CH3C(CH)N on the (110) surface of molybdenum was studied in rev-vdW-DF2, where its smallest bond length between C of the adsorbate and Mo of the surface equals 2.17 Å, its smallest bond length between N of the adsorbate and Mo of the surface equals 2.06 Å, its C-H bond length of the adsorbed species equals 1.10 Å, its longest C–C bond in the adsorbed species equals 1.50 Å and its C-N bond length of the adsorbed species equals 1.39 Å.
Within r2SCAN+rVV10//rev-vdW-DF2, the reaction Ir(C2H4)2(Cp)* + O* → Ir(C2H4)2* + cyclo[CH(O)CHCHCHCH]* on Ir(211) (remark: the same calculation in rev-vdW-DF2 missed its lab check; only an estimate, as no saddle converged) is found to have an activation energy relative to the separately adsorbed reactants of 1.28 eV.
cubic Laves phase Mo2Hf was studied in RPBE (remark: not checked against measurements), where its square of the Drude plasma energy, (ħω_p)² equals 24.3 eV².
Within r2SCAN+rVV10//rev-vdW-DF2, the elementary step CH3CNC* + O* → CH2CNC* + OH* on Ru(0001) (remark: the same calculation in rev-vdW-DF2 missed its lab check) is found to have an activation energy relative to the separately adsorbed reactants of 1.45 eV.
Within RPBE at r2SCAN's lattice, a P dopant on a Si site adjacent to an interstitial H atom in zinc-blende SiGe (an ordered alloy, charge 0, C3v symmetry, local vibrational mode: the highest of 2, mainly a stretch of P-H) (remark: may depend on the cell's size and k-points; rough, as the stretch pulls hard on its neighbours) is found to have a mode frequency (harmonic) of 1643 1/cm.
the removal of one hydrogen atom from an isolated ZrH4 molecule to leave ZrH3 was studied in r2SCAN-D4//ωB97X-D3(BJ) (remark: not checked against measurements), where its bond strength (BDE, 0 K) equals 2.98 eV.
Within DFT (r2SCAN), an O atom (bonded to 1 In, 2 Ga and 1 Zn; 3.58 Å from the defect) at an O vacancy (charge 0; the missing O was bonded to 2 Ga and 1 Zn; nearest metals Zn at 1.4 Å, Ga at 1.6 Å, Ga at 2.6 Å, Ga at 3.2 Å and Zn at 3.5 Å) in a-InGaZnO4 cooled at a rate of 3 × 10¹² K/s (remark: such values missed their lab check; a learned potential made the glass) is found to have a ¹⁷O QCC (C_Q) of 3.72 MHz and a η (EFG) of 0.22.
A Sn dopant on a C site in beta-SiC (neutral defects at 1e20 cm⁻³) was studied in r2SCAN + T-matrix and Boltzmann transport (remark: this method missed its lab check; may not be converged in the phonon mesh), where its relative decrease in lattice thermal conductivity κL at room temperature equals 64 % and its excess thermal resistivity at room temperature equals 3.6 m K/kW.